{"compound": "B2 NiAl", "space_group": "Pm-3m", "system": "Mn on Al's site", "method": "r²SCAN", "remark": "not checked against measurements", "isotropic elastic dipole (positive for lattice expansion) [eV]": 1.2}
{"compound": "MgO", "system": "Sc on the Mg site (Sc_Mg), global-minimum configuration found for each charge state", "method": "r²SCAN", "remark": "not checked against measurements", "principal value of the isotropic elastic dipole tensor, P, for q = +1 and EF = E_VBM (positive = expansive) [eV]": 4.9}
{"compound": "Al", "system": "substitutional Fe dopant (Fe_Al)", "method": "r²SCAN", "remark": "the same calculation in PBEsol missed its lab check", "isotropic elastic dipole (positive for lattice expansion) [eV]": -4.4}
{"compound": "Ge", "system": "Al in an interstitial position (Al_i), at the energy minimum of the migration path", "method": "r²SCAN", "remark": "this method missed its lab check", "principal value of the isotropic elastic dipole tensor, P, for q = +1 and EF = E_VBM (positive = expansive) [eV]": 10.0}
{"compound": "B2 RuAl", "system": "Ta on the Ru site (Ta_Ru)", "method": "PBEsol", "remark": "not checked against measurements", "isotropic elastic dipole (positive for lattice expansion) [eV]": 9.4}
{"compound": "rock-salt TaC", "space_group": "Fm-3m", "system": "B on C's site", "method": "r²SCAN", "remark": "not checked against measurements", "isotropic elastic dipole (positive for lattice expansion) [eV]": 3.7}
{"compound": "Si", "system": "Rh in an interstitial position (Rh_i), global-minimum configuration found for each charge state", "method": "r²SCAN", "principal value of the isotropic elastic dipole tensor, P, for q = +1 and EF = E_VBM (positive = expansive) [eV]": 2.7}
{"compound": "zinc-blende SiGe", "space_group": "F-43m, cubic", "system": "Co on the Si site (Co_Si), ordered phase of the alloy, minimum-energy defect configuration at each q", "method": "DD-r2SCAN", "remark": "not checked against measurements", "principal value of the isotropic elastic dipole tensor, P, for q = -2 and EF = E_VBM (positive = expansive) [eV]": 0.4}
{"compound": "alpha-Ta", "system": "substitutional Mg dopant (Mg_Ta)", "method": "RPBE", "remark": "the same calculation in PBEsol missed its lab check", "isotropic elastic dipole (positive for lattice expansion) [eV]": 2.1}
{"compound": "Au", "system": "substitutional Pd dopant (Pd_Au)", "method": "RPBE", "remark": "the same calculation in PBEsol missed its lab check", "isotropic elastic dipole (positive for lattice expansion) [eV]": -2.3}
{"compound": "Ag", "space_group": "Fm-3m", "system": "S on Ag's site", "method": "r²SCAN", "remark": "the same calculation in PBEsol missed its lab check", "isotropic elastic dipole (positive for lattice expansion) [eV]": 0.8}
{"compound": "NiSi2", "space_group": "Fm-3m", "system": "Pt on Ni's site", "method": "PBEsol", "remark": "not checked against measurements", "isotropic elastic dipole (positive for lattice expansion) [eV]": 9.1}
{"compound": "zinc-blende InP", "space_group": "F-43m", "system": "N on P's site, in its lowest form at each charge", "method": "DD-r2SCAN", "principal value of the isotropic elastic dipole tensor, P, for q = 0 (positive = expansive) [eV]": -11.2}
{"compound": "TiN", "system": "Zr on the Ti site (Zr_Ti)", "method": "r²SCAN", "remark": "not checked against measurements", "isotropic elastic dipole (positive for lattice expansion) [eV]": 10.8}
{"compound": "Cu", "system": "substitutional Pd dopant (Pd_Cu)", "method": "PBEsol", "remark": "this method missed its lab check", "isotropic elastic dipole (positive for lattice expansion) [eV]": 4.0}
{"compound": "diamond (C)", "system": "substitutional Rh dopant (Rh_C), global-minimum configuration found for each charge state", "method": "r²SCAN", "principal value of the isotropic elastic dipole tensor, P, for q = +1 and EF = E_VBM (positive = expansive) [eV]": 33.4}
{"compound": "3C-SiC", "space_group": "F-43m", "system": "N on C's site, in its lowest form at each charge", "method": "r²SCAN", "remark": "not checked against measurements", "principal value of the isotropic elastic dipole tensor, P, for q = +1 and EF = E_VBM (positive = expansive) [eV]": -3.8}
{"compound": "Rh", "system": "substitutional W dopant (W_Rh)", "method": "PBEsol", "remark": "this method missed its lab check", "isotropic elastic dipole (positive for lattice expansion) [eV]": 3.6}
{"compound": "AlAs", "system": "Ge on the Al site (Ge_Al), global-minimum configuration found for each charge state", "method": "DD-r2SCAN", "remark": "not checked against measurements", "principal value of the isotropic elastic dipole tensor, P, for q = +1 and EF = E_VBM (positive = expansive) [eV]": -0.1}
{"compound": "Ni", "system": "substitutional Nb dopant (Nb_Ni)", "method": "PBEsol", "remark": "the same calculation in RPBE missed its lab check", "isotropic elastic dipole (positive for lattice expansion) [eV]": 8.9}
{"compound": "rock-salt ZrN", "system": "Ru on the Zr site (Ru_Zr)", "method": "RPBE", "remark": "not checked against measurements", "isotropic elastic dipole (positive for lattice expansion) [eV]": -5.5}
{"compound": "bcc Fe", "system": "substitutional vanadium dopant", "method": "RPBE", "remark": "this method missed its lab check", "isotropic elastic dipole (positive for lattice expansion) [eV]": 3.3}
{"compound": "rock-salt TiC", "system": "Ge on the Ti site (Ge_Ti)", "method": "PBEsol", "remark": "not checked against measurements", "isotropic elastic dipole (positive for lattice expansion) [eV]": 1.4}
{"compound": "fluorite-type CoSi2", "system": "He in an interstitial position (He_i), at the energy minimum of the migration path", "method": "r²SCAN", "remark": "not checked against measurements", "isotropic elastic dipole (positive for lattice expansion) [eV]": 4.7}
{"compound": "Mo", "system": "substitutional Cd dopant (Cd_Mo)", "method": "RPBE", "remark": "the same calculation in PBEsol missed its lab check", "isotropic elastic dipole (positive for lattice expansion) [eV]": 5.6}
{"compound": "zinc-blende GaAs", "space_group": "F-43m", "system": "vacancy of Ga, in its lowest form at each charge", "method": "DD-r2SCAN", "principal value of the isotropic elastic dipole tensor, P, for q = -3 and EF = E_VBM (positive = expansive) [eV]": -5.8}
{"compound": "W", "system": "substitutional Ir dopant (Ir_W)", "method": "RPBE", "remark": "the same calculation in PBEsol missed its lab check", "isotropic elastic dipole (positive for lattice expansion) [eV]": -2.2}